* TiNi3Zn2 (#164), cobalt substituting for nickel (Co_{Ni}) (next to 1 Ti and 7 Zn), 4.17% Co: DFT-PBEsol near-Fermi-level density of states (DOS, window half-width ≈ 0.4 eV) 0.694 states/eV per atom